| formula | symmetry | case | method | remark | result |
|---|---|---|---|---|---|
| wurtzite GaN | P63mc | As on Ga's site, net spin 1 μB at charge +1 and 0 μB at charge 0 | DD-r2SCAN + one-dimensional multiphonon theory with HSE06 coupling | one charge is never the lowest (negative U); from an extrapolated curve; such values missed their lab check badly, and real capture can be far faster | direct non-radiative multiphonon capture cross-section for holes at 300 K, defect initially in charge state 0 2.5e-21 cm² |
| Si₂₇C₁₈O₄₅H₅₄ model of organosilicate glass (SiCOH) with a methyl-to-silicon ratio of 2:3 | - | one NH3 molecule, at one cell's bottleneck, centred 1.74 Å from the nearest atom of the undisturbed glass, closest contact H to H 2.08 Å, at the transition state | r2SCAN+rVV10 | the glass is a bond-switching model; a lower path may be missing; the top is approximate, as no saddle converged | harmonic vibrational frequency of the guest's 7th highest mode with the glass atoms frozen 360 cm-1; harmonic vibrational frequency of the guest's 8th highest mode with the glass atoms frozen 280 cm-1; harmonic vibrational frequency of the guest's 9th highest mode with the glass atoms frozen 190 cm-1; harmonic vibrational frequency of the guest's 10th highest mode with the glass atoms frozen 150 cm-1; harmonic vibrational frequency of the guest's 11th highest mode with the glass atoms frozen 140 cm-1 |
| amorphous InGaZnO₄ | - | In atom (with a share of the trapped electrons; neighbours O at 2.15, 2.25, 2.29 and 2.31 Å; nearest metal Zn at 2.88 Å; 2.98 Å from the defect) at interstitial H (charge -1; as a hydroxyl; nearest metals Zn at 2.3 Å, Ga at 2.3 Å, Ga at 2.5 Å, Ga at 2.6 Å and Zn at 2.9 Å) | DFT-r2SCAN | such values missed their lab check, which had only other elements; a learned potential made the glass; it may ionize in a larger cell; metals trap two of the electrons, and in HSE06 such forms are almost never as stable as charge +1 | C_Q (e²qQ/h) of ¹¹⁵In -265 MHz; η (EFG) 0.48 |
| the gas-phase reaction Al(CH2CHCH2)Cl2 → AlCl2 + CH2CHCH2 | - | - | CCSD(T)//PBE0-D3(BJ) | not checked against measurements; the program warned about an electronic state | ΔH_298K of reaction 280.3 kJ/mol |
| reaction [TiO(H₃PO₄)(H₂O)₄]²⁺ ⇌ [TiO(H₂PO₄)(H₂O)₄]⁺ + H⁺ in aqueous solution | - | ligand, in any protonation state: phosphate | DLPNO-CCSD(T)/CBS//B3LYP-D4 plus ωB97M-V/SMD solvation with no outer waters and a literature proton hydration energy | the same calculation in ωB97M-V/SMD missed its lab check; the method's mean absolute error on like measurements is 4.4 log units | pKa value at 25 °C -5.6 |
| Ta on W's site in free-standing monolayer 2H-WSe2 | - | - | dielectric-dependent range-separated hybrid r2SCAN | depends on the cell's size; a charge is only barely stable; such values missed their lab check | charge-state transition level (+/0) referenced to the VBM 0.08 eV; charge-state transition level (+/0) under the CBM 2.50 eV; vacuum-referenced (+1/0) charge transition level -5.69 eV |
| Al-doped, O-deficient tetragonal HfO₂ (P42/nmc) with Al on 6.25% of cation sites and compensating vacancies on 1.56% of O sites | - | clamped to the polar phase's (111) plane at 0% biaxial strain, in its own lowest orientation, one quasi-random Hf30Al2O63 cell | r2SCAN+rVV10 | the tetragonal cell is distorted, and is tetragonal only on average | mean Z* of Al 3.09 e; mean Z* of Hf 5.17 e; mean Z* of O -2.56 e |
| non-crystalline In–Ga–Zn oxide with [In]:[Ga]:[Zn] = 4:1:1 | - | metal with a share of the trapped electrons at an O vacancy holding one H (charge -1; with two electrons trapped on metals) | HSE06 on r2SCAN geometries | such values missed their lab check, which had only other elements; a learned potential made the glass; most sites may ionize in a larger cell; some sites aren't minima in HSE06; some sites include a lasting rearrangement of the glass; most sites are probably less stable than at charge +1 | 13-site mean of the magnitude of C_Q = eQV_zz/h for In-115 where the atom in question is In 230 MHz; smallest absolute ¹¹⁵In quadrupole coupling constant C_Q among 13 sites where the atom is In 117 MHz; highest absolute value of C_Q(¹¹⁵In) across 13 sites occupied by indium 361 MHz; 1σ variation over 13 In sites in the unsigned ¹¹⁵In NMR quadrupolar coupling C_Q 77 MHz; mean abs(C_Q) of ¹¹⁵In bonded to 3 O (3 sites) 208 MHz; mean abs(C_Q) of ¹¹⁵In bonded to 4 O (6 sites) 272 MHz |
| non-crystalline In–Ga–Zn oxide with [In]:[Ga]:[Zn] = 1:2:1 | - | Zn atom (bonded to 4 O at 1.93 to 2.10 Å), defect-free, quenched sample 3 | r2SCAN with semicore states | such values missed their lab check; a learned potential made the glass | ⁶⁷Zn quadrupolar coupling constant C_Q 21.8 MHz |
| interstitial Ag in amorphous As₂Se₃ | - | mean over cells' lowest sites | PBEsol on r2SCAN geometries | not checked against measurements; a learned potential made the glass; the guest binds to a flaw of the glass in some cells | charge-state transition level (+/-) referenced to the VBM 0.58 eV |
| Pt(MeCp)Me3 adsorbed on bare TiN(100) | - | coverage 0.86 per nm², intact | r2SCAN+rVV10 | partly dissociated, with a bond stretched by over 18% | shortest bond from adsorbate Pt to surface Ti 2.40 angstrom; largest change in Pt–C bond distance upon adsorption 1.988 angstrom; largest change in C–C bond distance upon adsorption -0.061 angstrom; largest change in C–H bond distance upon adsorption 0.026 angstrom |
| a-HfAl₂O₅ | - | one He atom, at one cell's bottleneck, in a ring of 4 Al, 2 Hf and 6 O atoms, centred 1.55 Å from the nearest atom of the undisturbed glass, closest contact He to O 2.06 Å | rev-vdW-DF2 on r2SCAN+rVV10 geometries | not checked against measurements; a learned potential made the glass | Ea for permeation (highest transition state on the easiest route through the glass vs. the free gas) 1.29 eV; activation energy for diffusion, from the most stable site to the top of the easiest path through the glass 0.80 eV |